delafossite ScCuO<sub>2</sub> (space group R-3m), Ta-on-Cu substitution (Ta<sub>Cu</sub>), 1 in 7 / GGA-PBEsol / ΔE<sub>sub</sub>: 1.0 eV
ilmenite NiTiO<sub>3</sub>, Hf-on-Ti substitution (Hf<sub>Ti</sub>), 1 in 8 / r2SCAN+rVV10 (remark: not the ground state; doubtful: it includes the strain energy of another functional's geometry) / ΔE<sub>sub</sub>: -0.6 eV
ZrRh3Ge2 (space group P63/mmc), Ga substituting for Ge, 1 in 12 / HSE / density of electronic states g(E) within roughly 0.4 eV on either side of the Fermi level: 0.244 states/eV per atom
Ti<sub>3</sub>MoNi<sub>4</sub>Si<sub>4</sub> (space group Pm), neutral Ti on the Ni site (Ti<sub>Ni</sub>) (site 1 of 4), 24-atom cell / BLYP / density of electronic states g(E) within roughly 0.4 eV on either side of the Fermi level: 0.670 states/eV per atom
CuMoO4-III (space group P-1), Hf substituting for Cu, 1 in 4 / WC (remark: not the ground state; doubtful: it includes the strain energy of another functional's geometry) / ΔE<sub>sub</sub>: -9.3 eV
AgInSeO<sub>5</sub> (space group C2/c), neutral In vacancy (V<sub>In</sub>), 32-atom cell / MS2 / cell spin magnetic moment: 3 Bohr magnetons / largest on-site spin moment: 0.480 Bohr magnetons
Au<sub>2</sub>Ga<sub>2</sub>Sn (space group P6<sub>3</sub>/mmc) / HSE / density of electronic states g(E) within roughly 0.4 eV on either side of the Fermi level: 0.256 states/eV per atom
Sc<sub>5</sub>GaN<sub>6</sub> (space group Pmmm) / LDA / calculated energy gap between occupied and unoccupied states: 0.198 eV
Ti4Nb4Ir (space group I4/mmm), (100) surface, 9.6 Å film / HSE / calculated E<sub>g</sub>: 0.0 eV
CrRhPt<sub>14</sub> (space group P4/mmm), neutral Pt vacancy (V<sub>Pt</sub>) (site 2 of 5), 32-atom cell / GGA-PBEsol / average outward relaxation of the first-neighbor shell around the defect: -0.053 Å / displacement d<sub>max</sub> of the most displaced host atom: 0.067 Å
MnAsS<sub>4</sub> (space group C2/m) / rev-vdW-DF2 / density of electronic states g(E) within roughly 0.4 eV on either side of the Fermi level: 0.303 states/eV per atom / spin polarization near E<sub>F</sub>: -40.04 % / largest on-site spin moment: 2.341 Bohr magnetons
HfTiMoCo (space group F-43m), (110) surface plane, 8.8 Å film / r²SCAN / workfunction: 4.3 eV
VNbO<sub>4</sub> (space group I4<sub>1</sub>/a), (001) surface plane, 7.6 Å film / GGA-PBEsol / workfunction: 4.5 eV
Hf<sub>3</sub>Pt (space group Pm-3n) / LDA / density of electronic states g(E) within roughly 0.4 eV on either side of the Fermi level: 1.067 states/eV per atom
Rb2SnTe5 (space group Fmmm) / r²SCAN (remark: doubtful: the k-mesh, or the interpolation on it, may be too coarse) / unit cell dimension a: 12.40 Å / b-axis length: 12.63 Å
HfTiNiSi<sub>2</sub> (space group I-4m2), Zr-on-Hf substitution (Zr<sub>Hf</sub>), 1 in 5 / GGA-PBEsol / ΔE<sub>sub</sub>: -0.3 eV
MgSn<sub>2</sub>O<sub>5</sub> (space group Cmc2<sub>1</sub>), neutral Sn vacancy (V<sub>Sn</sub>) (site 2 of 2), 32-atom cell, from the pure elements / GGA-PBEsol (remark: doubtful: the cell isn't fully relaxed) / formation energy E<sub>f</sub>: 7.9 eV
PtAuSn<sub>4</sub> (space group P4/mmm), (101) surface plane, 15.2 Å film / r²SCAN / average nearest-neighbor distance: 2.802 Å / film thickness measured between the outermost atomic centers: 13.51 Å / shortest nearest-neighbor distance: 2.704 Å
SnGe<sub>4</sub>Se<sub>2</sub>Te<sub>3</sub> (space group R3m), Sb-on-Se substitution (Sb<sub>Se</sub>) (site 1 of 2), 1 in 8 / HSE / calculated energy gap between occupied and unoccupied states: 0.000 eV
InSn<sub>3</sub> (space group P6<sub>3</sub>/mmc), (0001) surface plane, 5.5 Å film / GGA-PBEsol (remark: doubtful) / density of electronic states g(E) within roughly 0.2 eV on either side of the Fermi level: 0.440 states/eV per atom
K2Cd2SSe2 (space group C2/m) / SevenNet-l3i5 (machine-learned potential) / ΔH<sub>f</sub>: -0.9 eV atom⁻¹
Ta<sub>2</sub>TiSiC<sub>4</sub> (space group P3m1), Sc-on-Ta substitution (Sc<sub>Ta</sub>) (site 1 of 2), 1 in 8 / HSE / density of electronic states g(E) within roughly 0.4 eV on either side of the Fermi level: 0.172 states/eV per atom
Ti3Co2IrRh3Al3 (space group Imm2) / GGA-PBEsol / ΔH<sub>f</sub>: -0.9 eV atom⁻¹
Mg15Sc (space group P-6m2), neutral H interstitial, 48-atom cell, Sc-rich / GGA-PBEsol / formation energy E<sub>f</sub>: -0.3 eV